First-principles data

Q: What does DFT (r2SCAN) give for tetragonal ThAl4C4 (I4)?
A: The shear modulus is 112 GPa and the Young's modulus (Y) is 271 GPa.

Task: estimate the r²SCAN+U result for Ti21W2O48 (P222).
Answer: shear modulus 57 GPa and Young's modulus (Y) 155 GPa

Q: What does DFT (r2SCAN) give for rhombohedral Sn7Ge9O24 (R3)?
A: The shear modulus is 27 GPa and the Young's modulus (Y) is 65 GPa.

Q: What does DFT (r2SCAN) give for Ba5AcZn2Ta4O18 (P2/m)?
A: The shear modulus is 68 GPa and the Young's modulus (Y) is 178 GPa.